First-principles data

anatase-based superlattice with TiO$_{2}$ and HfO$_{2}$ layers parallel to the (001) plane, 5 and 1 cation planes in turn, stress-free, space group C2, the ideal anatase cell's axes a ≤ b, single domain at 0 K and fixed strain by PBEsol (remark: the same calculation in r2SCAN+rVV10 missed its lab check; functionals disagree on whether it's polar; the cell is polar, so this may be a frozen ferroelectric's response; its symmetry isn't settled) => smallest eigenvalue of the static dielectric tensor 23.7, middle eigenvalue of the static dielectric tensor 78.7, largest eigenvalue of the static dielectric tensor 85.3
perovskite CaTiO3 with 4 La for Ca and 4 Sc for Ti in 8 formula units, one quasi-random cell, stress-free, space group P1, pseudocubic axes a ≤ b ≤ c, single domain at 0 K and fixed strain by PBEsol (remark: the same calculation in r2SCAN+rVV10 missed its lab check; the perovskite cell's tilts and polarity may come from its cation order; functionals disagree over twofold along one direction; the cell is polar, so this may be a frozen ferroelectric's response; r2SCAN+rVV10 overestimates undoped CaTiO3's permittivity) => smallest eigenvalue of the static dielectric tensor 43.4, middle eigenvalue of the static dielectric tensor 59.6, largest eigenvalue of the static dielectric tensor 67.6
perovskite cell of 8 CaTiO$_{3}$ units with co-substitution of 3 Ca by Nd and 3 Ti by Al, one quasi-random cell, stress-free, space group P1, pseudocubic axes a ≤ b ≤ c, single domain at 0 K and fixed strain by r²SCAN+rVV10 with PBEsol's Born charges and ε∞ (remark: this method missed its lab check; the perovskite cell's tilts and polarity may come from its cation order; the cell is polar, so this may be a frozen ferroelectric's response; r2SCAN+rVV10 overestimates undoped CaTiO3's permittivity) => smallest eigenvalue of the static dielectric tensor 38.4, middle eigenvalue of the static dielectric tensor 60.5, largest eigenvalue of the static dielectric tensor 69.6
SrZrO$_{3}$ (perovskite, 8 f.u.) with Sc-for-Zr substitution (×1) and interstitial H (×1), lowest arrangement found, stress-free, space group P1, pseudocubic axes a ≤ b ≤ c, single domain at 0 K and fixed strain by LDA (remark: the same calculation in r2SCAN+rVV10 missed its lab check; the cell is polar, so this may be a frozen ferroelectric's response) => smallest eigenvalue of the static dielectric tensor 27.0, middle eigenvalue of the static dielectric tensor 29.5, largest eigenvalue of the static dielectric tensor 34.7
perovskite cell of 8 CaTiO$_{3}$ units with co-substitution of 6 Ca by Nd and 6 Ti by Al, one quasi-random cell, stress-free, space group Pm, pseudocubic axes a ≤ b ≤ c, single domain at 0 K and fixed strain by r²SCAN+rVV10 with PBEsol's Born charges and ε∞ (remark: this method missed its lab check; r2SCAN+rVV10 overestimates undoped CaTiO3's permittivity) => smallest eigenvalue of the static dielectric tensor 21.1, middle eigenvalue of the static dielectric tensor 30.8, largest eigenvalue of the static dielectric tensor 31.0
perovskite-phase BaZrO$_{3}$ with Si occupying 1 of the Zr sites in 8 formula units, stress-free, space group Cm, pseudocubic axes a ≤ b ≤ c, single domain at 0 K and fixed strain by r²SCAN+rVV10 with PBEsol's Born charges and ε∞ (remark: this method missed its lab check; functionals disagree over twofold along one direction; functionals disagree on how polar it is; the cell is polar, so this may be a frozen ferroelectric's response; its symmetry isn't settled) => smallest eigenvalue of the static dielectric tensor 45.9, middle eigenvalue of the static dielectric tensor 46.0, largest eigenvalue of the static dielectric tensor 51.1
rutile TiO$_{2}$ with 1 Ti replaced by Y and 1 by P in a supercell of 16 formula units, lowest arrangement found, stress-free, space group P1, the ideal rutile cell's axes a ≤ b, single domain at 0 K and fixed strain by PBEsol (remark: the same calculation in r2SCAN+rVV10 missed its lab check; the rutile cell can't hold a distortion that may lower it; the cell is polar, so this may be a frozen ferroelectric's response; undoped rutile TiO2 comes out much too soft) => smallest eigenvalue of the static dielectric tensor 90.5, middle eigenvalue of the static dielectric tensor 213, largest eigenvalue of the static dielectric tensor 313
Ruddlesden-Popper Sr$_{5}$Ti$_{4}$O$_{13}$ with 1 La_Sr + 1 Na_Sr in a supercell of 2 formula units, lowest arrangement found, stress-free, space group P1, the ideal Ruddlesden-Popper cell's axes a ≤ b, single domain at 0 K and fixed strain by r²SCAN+rVV10 with PBEsol's Born charges and ε∞ (remark: this method missed its lab check; a very soft mode makes the permittivity uncertain along one axis; functionals disagree on whether it's polar; the cell is polar, so this may be a frozen ferroelectric's response) => smallest eigenvalue of the static dielectric tensor 28.2, middle eigenvalue of the static dielectric tensor 183, largest eigenvalue of the static dielectric tensor 221